PBEsol run on AlAg2Lu3 in P-3m1, in the Y3Ag2Al lattice finished: resistivity from phonons at 300 K (in the basal plane) = 42.68 μΩ cm, resistivity from phonons at 300 K (along c) = 57.30 μΩ cm, electron-phonon coupling constant λ = 0.501, electrons' mean free path at 300 K = 3.837 nm
r2SCAN run on Cu2LaSrSb2 in P-3m1 finished: resistivity from phonons at 300 K (in the basal plane) = 63.56 μΩ cm, resistivity from phonons at 300 K (along c) = 476.5 μΩ cm, electron-phonon coupling constant λ = 0.397, electrons' mean free path at 300 K = 3.939 nm